First-principles data

crystal & space group & functional & compression modulus [GPa] \\
\hline
Zr$_5$MoSi$_4$ & P4/m, tetragonal & DFT (PBEsol) & 157 \\
MnCo$_4$InGa$_2$ & Pmmm, orthorhombic & DFT (PBEsol) & 185 \\
HfNbCN & I4$_1$md, tetragonal & PET-MAD-S 1.6 (machine-learned potential) & 230 \\
NaBeAs & P4/nmm, tetragonal & DFT (PBEsol) & 47 \\
Al$_7$P$_5$Sb$_2$ & R3m, rhombohedral & PET-OMat-S (machine-learned potential) & 68 \\
TaTiGe$_2$Si$_2$ & C2, monoclinic & PET-OMAD-S (machine-learned potential) & 149 \\
Zn$_2$LaPtGa & I4mm, tetragonal & PET-MAD-S 1.6 (machine-learned potential) & 92 \\
Mg$_2$ZrTi$_3$O$_{10}$ & Cm, monoclinic & DFT (PBEsol) & 164 \\